transition-state theory on rev-vdW-DF2//r²SCAN+rVV10 predicts that (1,3-cyclohexadiene)(methylcyclopentadienyl)iridium adsorbed on a full inhibitor layer of (dimethylamino)trimethylsilane (bound by SiMe3(NMe2) + H* → SiC3H9* + C2H7N; 2.8 per nm²), less one molecule per cell, on amorphous SiO2 with 4.1 OH per nm² (1.45 nm² cell, gas at 10 Pa) (remark: not checked against measurements; one patch of a glass that a learned potential made; the slab has a lower form; with estimated vibrations) has a lg θ_eq for molecular adsorption at 250 °C, with no reactions considered of -9.2.
transition-state theory on optB88-vdW//r²SCAN+rVV10 predicts that H2O adsorbed on a full inhibitor layer of butanoic acid (bound by nPrCOOH → C4H7O2* + ½ H2; 6.3 per nm²) on bare Ru(0001) (1.57 nm² cell, gas at 10 Pa) (remark: r2SCAN+rVV10 missed its lab check on layers' densities and losses; includes a rearrangement of the surface) has a lg θ_eq for molecular adsorption at 250 °C, with no reactions considered of -5.8.